First-principles data

Calculations on H3B3O6 [Pnma] with r2SCAN+rVV10 yield an effective mass of electrons of 0.58 m0. Calculations on tetragonal BiOBr [P4/nmm] with r2SCAN+rVV10 yield an effective mass of electrons of 0.36 m0. With r²SCAN, we obtain for PbTiWO6 [P-31c] an effective mass of electrons of 1.50 m0. With r2SCAN+rVV10, we obtain for BaReCl6 [R-3] an effective mass of electrons of 4.30 m0. Calculations on AgMnO2 [C2/m] with r2SCAN+U yield an effective mass of electrons of 1.00 m0. With r2SCAN+rVV10, we obtain for CsLiReCl6 [P312] an effective mass of electrons of 12.00 m0. With r²SCAN, we obtain for Li3VO4·6H2O [R3] an effective mass of electrons of 19.00 m0. Calculations on Fr2YbAgCl6 [Fm-3m] with r2SCAN+rVV10 yield an effective mass of electrons of 7.00 m0. Calculations on CuAl(SO4)2 [C2/m] with r²SCAN yield an effective mass of electrons of 0.66 m0. With r2SCAN+rVV10, we obtain for Sn2SBrCl [P2/c] an effective mass of electrons of 0.35 m0. Calculations on LiInP2O7 [P2_1] with r²SCAN yield an effective mass of electrons of 0.56 m0. With r2SCAN+U, we obtain for MgCo4O8 [C2/m] an effective mass of electrons of 8.90 m0. With r2SCAN+rVV10, we obtain for Nb4P2S21 [C2] an effective mass of electrons of 5.10 m0. With r²SCAN, we obtain for Tl2BaTa2O7 [I4/mmm] an effective mass of electrons of 0.48 m0. With r2SCAN+rVV10, we obtain for LiIn(IO3)4 [P-1] an effective mass of electrons of 1.30 m0. Calculations on K2Ni3PdF12 [R-3m] with r2SCAN+U yield an effective mass of electrons of 8.30 m0. With r²SCAN, we obtain for Li2HfTiRh2Ge2 [P-4m2] an effective mass of electrons of 0.96 m0. With r²SCAN, we obtain for NaNpTiO5 [C2/c] an effective mass of electrons of 4.20 m0. Calculations on Nd6CdSi2S14 [P3] with r²SCAN yield an effective mass of electrons of 0.90 m0. Calculations on C12H10N2PtS2 [C2/c] with r2SCAN+rVV10 yield an effective mass of electrons of 5.80 m0. Calculations on CoGeTe3 [R-3] with r2SCAN+rVV10 yield an effective mass of electrons of 0.43 m0. Calculations on C9H12N6OS [P-1] with r2SCAN+rVV10 yield an effective mass of electrons of 2.90 m0. Calculations on CaCu2F6 [C2/m] with r²SCAN yield an effective mass of electrons of 46.00 m0. Calculations on K3NaZn2Sn2 [Pm] with r²SCAN yield an effective mass of electrons of 0.64 m0.